formula  space group  system  theory  remark  result
Mo(110)-(2×1)-O surface, 0.5 ML O in threefold hollows  -  band of the C-H stretch of CH3 bonded to N (the higher in wavenumber of 2 such; one mode per cell) at the reacting site after the step SiMe3(NMe2) → SiMe3* + NMe2*, cell area 1.1 nm²  PBEsol  not checked against measurements; the product may have lower forms  IR band intensity per simulation cell (electric field along the surface normal) 9.4 km/mol
zinc-blende indium(III) phosphide  F-43m  interstitial carbon atom (C_i), defects of charge +2, ignoring scattering from mobile carriers  r²SCAN + T-matrix and Boltzmann transport  this method missed its lab check on dopants that give free carriers; the defect's scattering is probably a little low  critical defect density nc for a 10% loss of lattice thermal conductivity (LTC) at room temperature 4.1e+17 per cm³; critical defect density nc for a 50% loss of lattice thermal conductivity (LTC) at room temperature 1e+19 per cm³
wurtzite AlN  P63mc  Ge on Al's site next to S on N's site, charge +1, spin 1/2, about Cs symmetry, nucleus: Al with 4 N at 1.87 to 1.90 Å, 3.21 Å from the atom with the most spin, mean of 2 alike  PBEsol on HSE06 geometries  this charge is never the stable one  e²qQ/h of ²⁷Al -1.77 MHz; site spin magnetisation (Voronoi-cell integration) 0.010 electrons
the reaction Ir(acac)(CO)2* → Ir(CH3C(O)CC(CH3)O)(CO)2* + H* on Ir(211) precovered with 4.4 Al per nm²  -  1.82 nm² cell, acac: acetylacetonate  r²SCAN+rVV10//rev-vdW-DF2  the same calculation in rev-vdW-DF2 missed its lab check on clean surfaces' barriers; only an estimate, as no saddle converged  transition-state energy relative to the gas-phase reactant -4.55 eV; transition-state energy relative to that on the clean surface, both referenced to the gas phase -0.56 eV
the gas-phase abstraction Si(CH3)4 + CF3 → Si(CH2)(CH3)3 + CHF3  -  -  ωB97X-D3(BJ)  -  ΔS‡ (298 K, 1 bar, doublet path, vs. separated reactants) -131.2 J/(mol K); zero-point energy of the doublet transition state relative to the separated reactants -11.0 kJ mol⁻¹
hydroxylated monoclinic HfO2(-111), with 2.3 terminal OH and 2.3 bridging OH per nm²  -  band of the O-H stretch of hydrogen-bonded OH bonded to two Hf (one mode per cell) at the reacting site before the step O-H* + RuCp2 → O-Ru(C5H5)* + CpH, 1.3 nm² cell  r²SCAN+rVV10  -  average bond length for the stretching mode 0.997 angstrom; axial component of the bond's Cartesian interatomic force constant 34.4 eV/Å²; H-bond length d(H···O) 1.74 angstrom
amorphous In-Ga-Zn-O (In:Ga:Zn = 1:4:1)  -  Ga atom (bonded to 4 O; 3.55 Å from the defect) at an O vacancy (charge 0; the missing O was bonded to 1 In, 2 Ga and 1 Zn; nearest metals Ga at 1.5 Å, Zn at 1.7 Å, Ga at 2.3 Å, In at 2.3 Å and Ga at 3.5 Å)  r2SCAN  not checked against measurements; a learned potential made the glass; with the core hole its sign may differ  Ga 1s binding energy shift without final-state effects, relative to the Ga average in the defect-free film -0.35 eV; initial-state Ga 1s core-level shift (CLS) from the same atom's binding energy in the pristine structure -0.01 eV
amorphous In-Ga mixed oxide with a molar In-to-Ga ratio of 1:2  -  Ga atom (bonded to 4 O; 3.18 Å from the defect) at an O vacancy (charge +2; the missing O was bonded to 1 In and 2 Ga; nearest metals Ga at 1.8 Å, In at 2.1 Å, Ga at 2.6 Å, Ga at 3.2 Å and In at 3.3 Å)  LAK on r²SCAN geometries  such values missed their lab check; a learned potential made the glass; includes a lasting rearrangement of the glass  ⁷¹Ga NMR quadrupolar coupling parameter C_Q -7.5 MHz
silanol-terminated SiO2 (α-cristobalite, (101) face) with 4.9 single ≡Si–OH sites per nm²  -  C atom (in C5H12CuNO; bonded to 3 H and C) of the adsorbed product of the step O-H* + Cu(dmap)2 → O-Cu(dmap)* + Hdmap (dmap = 1-dimethylamino-2-propoxo), areal coverage of 0.61 per square nanometer  PBEsol ΔSCF on r²SCAN+rVV10 geometries  its lab check passed, but had no case like this; the product may have lower forms  C 1s binding energy (referenced to the vacuum level of the adsorbate-free surface, calibrated to one measured line) 290.93 eV
clean (001) surface of monoclinic ZrO2  -  ordered monolayer of the phosphonic acid C6H7O3P (R-PO(OH)2 → RPO3H* + H*, R = phenyl, H* on a surface anion)  BEEF-vdW on rev-vdW-DF2 geometries  this kind of calculation missed its lab check; at one density or more, includes a rearrangement of the surface; at one density or more, protons moved, so the layer isn't quite the equation's product  molecular surface concentration (2.48 or 3.73, whichever has the lower energy per molecule) 2.48 molecules/nm²
the gas-phase abstraction Rh(Me-amd)(CO)2 + CH3 → Rh(CH3NC(CH2)NCH3)(CO)2 + CH4  -  Me-amd: N,N'-dimethylacetamidinate  PBE0-D3(BJ)//ωB97X-D3(BJ)  the same calculation in ωB97M-V missed its lab check on transition metals' reaction enthalpies  ΔHr(T = 298 K) -38.7 kJ mol⁻¹
ordered PbZr0.5Ti0.5O3  R3m  substitutional manganese on the titanium site (MnTi)  r²SCAN with HSE06 band edges  a charge may not be stable; this method missed its lab check on levels  ZPL for capture of a valence-band hole (initial charge state -1) 2.21 eV; E_rel (h⁺ capture at q = -1) 1.08 eV; average phonon energy for hole capture in charge state -1 66 meV; lower bound to the Huang-Rhys S factor for hole capture at a centre in charge state -1 16.4; classical hole capture barrier from the configuration coordinate diagram (initial charge -1) 0.29 eV; 300 K emission peak width (FWHM) for capture of a VBM hole by the -1 charge state 0.68 eV
GaF3(01-12) surface at a six-coordinate site  -  ligand transfer F* + SiHCl(CH3)2 → Cl* + SiHF(CH3)2, which hands Cl to a top Ga atom (originally bonded to 6 F), 2.01 nm² surface cell  r²SCAN+rVV10  this method missed its lab check on barriers; a lower path may exist; a more strongly bound state lies off this path  highest overall barrier between any state and a later state, with the desorption step counted 1.35 eV
RuSi  Pm-3m  Zn on Ru's site  PBEsol on r²SCAN geometries  not checked against measurements  solution energy of Zn relative to bulk Zn and bulk Ru 3.22 eV
polar o-HfO2 with 6.25% of the cations replaced by Sr and 3.12% of the O sites left vacant as compensation  -  in-plane cell vectors of the polar phase's (111) plane scaled by 0% biaxial strain, own orientation of lowest energy, one special quasi-random Hf30Sr2O62 cell  r²SCAN+rVV10  -  unit-cell volume per cation site 33.63 Å^3; (σxx + σyy)/2 with z along the plane normal, tensile positive 0.0 GPa
SiH2N(C(CH3)(NCH3))(CH3) adsorbed on Co/Si-terminated CoSi2(110)  -  -  rev-vdW-DF2  this method missed its lab check  formation energy (gas-phase reference states: CH4, NH3, SiH4, H2) 2.08 eV
gaseous Co(acac)(C4H6)  -  name: (acetylacetonato)(butadiene)cobalt  binary-encounter-Bethe (BEB) theory on Hartree-Fock orbitals with an ωB97M-V threshold  not checked against measurements; spin-contaminated  kiz (Maxwellian, Te = 2 eV) 1e-15 m³/s; kiz (Maxwellian, Te = 3 eV) 6.1e-15 m³/s; kiz (Maxwellian, Te = 5 eV) 3.3e-14 m³/s; kiz (Maxwellian, Te = 10 eV) 1.7e-13 m³/s
amorphous In-Ga-Zn-O (In:Ga:Zn = 1:2:1)  -  O atom (bonded to 1 In, 1 Ga and 2 Zn at 1.88 to 2.32 Å) (the higher in coupling of 2 such), pristine structure from quench run 5  HSE06 on r²SCAN geometries  such values missed their lab check; a learned potential made the glass  C_Q (e²qQ/h) of ¹⁷O -2.19 MHz
protolytic elimination of CH4 from Al(CH3)2I + HI to form Al(CH3)I2 in the gas phase  -  -  transition-state theory with Eckart tunneling on ωB97M-V//ωB97X-D3(BJ)  this method missed its lab check on rates  log10 P_rxn (per collision, T = 100 °C, high-pressure limit) -6.9; log10 P_rxn (per collision, T = 200 °C, high-pressure limit) -6.3; log10 P_rxn (per collision, T = 300 °C, high-pressure limit) -5.9; log10 P_rxn (per collision, T = 400 °C, high-pressure limit) -5.5
4H-silicon carbide  P6_3mc  substitutional gallium on the silicon site complexed with substitutional magnesium on the silicon site (GaSi–MgSi), lowest-energy configuration for each charge state  r2SCAN  not checked against measurements  P_min (q = 0), lowest principal value of the elastic dipole tensor Pij (P > 0 for expansion) 12.9 eV; second-largest principal component of the elastic dipole tensor for charge state 0 (positive if the defect expands the lattice) 17.6 eV; largest principal value of the elastic dipole tensor in charge state 0 (positive for lattice expansion) 18.6 eV
InAl3As4  P-43m  Re on In's site, an ordered alloy  DD-RSH-CAM  spin-orbit coupling matters here, and is left out; less sure for a partly filled d or f shell  (1+/0) CTL above the VBM 0.72 eV; (1+/0) CTL below the CBM 1.54 eV; (0/1-) CTL above the VBM 1.64 eV; (0/1-) CTL below the CBM 0.62 eV
pristine (0001) facet of α-phase Al2O3  -  F atom (bonded to C; one of 4 alike) of intact adsorbed hexafluoroacetylacetone (enol), areal coverage of 0.73 per square nanometer  PBEsol ΔSCF on r²SCAN+rVV10 geometries  not checked against measurements; at best metastable, as a reacted form is lower; a bond of the surface opens  core-level F 1s binding-energy shift (relative to F bonded to C in gaseous Hhfac, a weighted mean over 5 such atoms) -0.37 eV
rhodium aluminide  Pm-3m  vacancy-assisted niobium migration, substitutional on the Al site, paired with V_Al  PBEsol on r²SCAN geometries  the same calculation in r2SCAN missed its lab check  Ea for diffusion at constant cv 2.81 eV
Ti diffusion along the Σ9 (221)[1-10] STGB in fcc Al  -  -  PBEsol  the same calculation in r2SCAN missed its lab check  diffusion activation energy along [1-10], including any defect formation 1.24 eV; diffusion activation energy along [11-4], including any defect formation 1.47 eV; activation energy in the easiest direction minus the bulk value -1.02 eV; ΔQ + E_seg for the direction of lowest activation energy, with ΔQ = Qgb − Q_bulk -0.93 eV
amorphous In-Ga oxide (In:Ga = 1:5)  -  O atom (bonded to 1 In and 3 Ga; 3.10 Å from the defect) at an O vacancy (charge +2; the missing O was bonded to 3 Ga; nearest metals Ga at 2.0 Å, Ga at 2.0 Å, Ga at 2.3 Å, Ga at 2.8 Å and Ga at 3.0 Å)  LAK on r²SCAN geometries  such values missed their lab check; a learned potential made the glass  C_Q (e²qQ/h) of ¹⁷O -2.79 MHz
otherwise H-terminated InN(000-1)  -  reaction C2H5* + H* → C2H6(g) (recombinative desorption) at two neighbouring top atoms (N-C2H5 and N-H), 3/4 ML H, 1.30 nm² supercell  RPBE//r²SCAN+rVV10  not checked against measurements; its electronic state is in doubt  reaction energy with products still adsorbed 3.22 eV; energy cost of desorbing the gaseous product from the surface -0.16 eV
stepwise complex formation reaction [GaI(H2O)5]²⁺ + I⁻ ⇌ [GaI2(H2O)4]⁺ + H2O in aqueous medium  -  -  PBE0-D3(BJ)/SMD//B3LYP-D4 with no outer waters  the same calculation in ωB97M-V/SMD missed its lab check; the method's mean absolute error on like measurements is 10.0 log units  base-10 logarithm of the binding constant K at 25 °C 3.1
bare W(110)  -  Si atom (bonded to 4 O, and to W of the surface) of intact adsorbed Si(OEt)4, coverage 0.88 per nm²  RPBE ΔSCF on r²SCAN+rVV10 geometries  not checked against measurements; partly dissociated, with a bond stretched by over 18%; at best metastable, as a reacted form is lower  core-level Si 2p3/2 binding-energy shift (relative to Si bonded to 4 O in gaseous Si(OEt)4, after adding the adsorbate-free surface's work function) -1.01 eV
monoclinic gallia  -  substitutional sulfur on the oxygen site complexed with a gallium-site vacancy (SO–VGa), Ga site: 4-fold O coordination, mean distance 1.84 Å, O site: 3-fold Ga coordination, mean distance 1.91 Å, net moment 1 μB (q = -2) and 0 μB (q = -3)  HSE06  one charge is never the lowest (negative U)  (2-/3-) CTL above the VBM 2.95 eV; (2-/3-) CTL below the CBM 1.25 eV
nitrogen incorporated in place of oxygen in an amorphous Ga-Zn-O network (Ga-to-Zn ratio of 2 to 1)  -  site mean  r2SCAN  a learned potential made the glass; not checked against measurements, and a related check on crystals missed  (1+/1-) CTL above the VBM 0.68 eV
gallium(III) arsenide  F-43m  Ge_As at the perfect screw dislocation, Burgers vector 1/2⟨110⟩, line along ⟨110⟩, core structure: glide set, reconstructed with a double period, one defect per 16.0 Å of line  r2SCAN  -  dNN(Ge) at the dislocation core, q = -1 2.40 angstrom; net atomic charge of Ge at the dislocation core from Löwdin population analysis, charge state -1 -0.02 e; lowest-energy site to core center distance (q = -1) 0.7 angstrom; percentage excess in Voronoi volume, in the pristine core, at its preferred site in charge state -1 5.6 %
ordered Mg0.5Zn0.5O  Pmc2_1  interstitial tantalum atom (Ta_i), atomically ordered alloy  r2SCAN  this charge state isn't settled  nearest-neighbour distance dNN of Ta (neighbour: O), charge +5 1.99 angstrom; nearest-neighbour distance dNN of Ta (neighbour: O), charge +4 1.99 angstrom; nearest-neighbour distance dNN of Ta (neighbour: O), charge +3 1.83 angstrom; nearest-neighbour distance dNN of Ta (neighbour: O), charge +1 1.95 angstrom